Computed values

crystal; space group; case; theory; remark; result
Au3Ag; P63/mmc, #194; -; SevenNet-l3i5 (machine-learned potential); -; atomic volume 18.1 Å3/atom
LuScMn2Fe2C4; C2, #5; -; r2SCAN; -; "crystal density 7.624 g/cm³; mean nearest-neighbour distance 1.981 Å; length of lattice vector a 6.076 Å; unit-cell edge length b 8.663 Å; c-axis length 5.047 Å; β (conventional cell) 126.6 deg"
FeP4; C2221; (010) surface, 10.1 Å film; PBEsol+U; doubtful: it includes the strain energy of another functional's geometry; surface energy 1.85 J m⁻²
BiAl2BO6; C2, #5; -; PBEsol; doubtful; orientationally averaged effective hole mass (harmonic average) 2.853 m_e
Mg4Sc4Sn4PN11; P1; close pair; HSE06; -; "length of lattice vector a 8.156 Å; unit-cell edge length b 8.177 Å; c-axis length 10.63 Å; minimum distance between the two phosphorus atoms 3.499 Å"
Mg4YCu; Cmmm; -; r2SCAN; -; "length of lattice vector a 13.44 Å; unit-cell edge length b 20.08 Å; c-axis length 3.919 Å"
Nb6FeAs2; P-62m; (10-10) surface, 18.3 Å film; r2SCAN; -; surface energy 1.76 J m⁻²
Co4Ni3; P63/m, #176; -; PET-OMat-S (machine-learned potential); -; heat of formation 0.00 eV/atom
Pt3Cu2; R-3m; (0001) surface, 10.8 Å film; N12; doubtful; electron work function 5.49 eV
Ti2SiMoC4; P3m1, #156; Sb substitutional on Si (Sb_Si) (site 1 of 2), 1 in 6; LDA; -; DOS within ~0.4 eV of EF 0.408 states/eV per atom
CaPtSn; P31m, #157; Ga substitutional on Sn (Ga_Sn), 1 in 9; rev-vdW-DF2; -; DOS within ~0.4 eV of EF 0.477 states/eV per atom
WC-type MoP; -; Zn substitutional on Mo (Zn_Mo), 1 in 27; BLYP; doubtful: it includes the strain energy of another functional's geometry; substitution energy E_sub 2.39 eV